DFT results

* Cd(0001) on top of lithium niobate-type LiTaO3(10−10): r2SCAN+rVV10 with HSE06 band edges Φ_Bn 0.79 eV
* a-Zr0.8Si0.2O2 gate dielectric on 4H-SiC: r2SCAN with hybrid band edges (remark: a learned potential made the glass) valence band offset (hole barrier) 2.142 eV
* Ge in place of Si at the interface of Al(001) on Si(001), 0.42×10¹⁴ per cm²: r2SCAN (remark: an idealized interface; this method failed its lab check) electron barrier change due to interface doping, Φ_Bn(doped) − Φ_Bn(clean) 0.00 eV
* interface of NaTa0.25Sb0.75O3 with YGaO3, coherently strained to (001)-oriented SrTiO3: a dielectric-dependent hybrid with spin–orbit coupling (remark: this method failed a lab check: barrier for electrons) electron barrier from NaTa0.25Sb0.75O3 into YGaO3 2.344 eV